Calculated properties

* orthorhombic YFe₆Ga₆ (No. 71): r²SCAN electric field gradient Vzz at Y -3.67 ×10²¹ V/m², Y quadrupolar asymmetry parameter ηQ 0.13
* Ta6Nb3Ru (P21/m): r²SCAN electric field gradient Vzz at Ru -3.54 ×10²¹ V/m², Ru quadrupolar asymmetry parameter ηQ 0.32, magnitude of the Ru quadrupole coupling constant 39.4 MHz, Ru NQR frequency ν_NQR (highest line) 11.6 MHz
* tetragonal BaZnGaGe₂ (No. 119): r²SCAN electric field gradient Vzz at Ge -6.36 ×10²¹ V/m², Ge quadrupolar asymmetry parameter ηQ 0.68, magnitude of the Ge quadrupole coupling constant 30.2 MHz, Ge NQR frequency ν_NQR (highest line) 4.83 MHz
* monoclinic AgCuInF₆ (No. 15): r²SCAN+U electric field gradient Vzz at Ag 3.42 ×10²¹ V/m², Ag quadrupolar asymmetry parameter ηQ 0.18, electric field gradient Vzz at Cu 29.0 ×10²¹ V/m², Cu quadrupolar asymmetry parameter ηQ 0.05, magnitude of the Cu quadrupole coupling constant 154 MHz, Cu NQR frequency ν_NQR (highest line) 77.3 MHz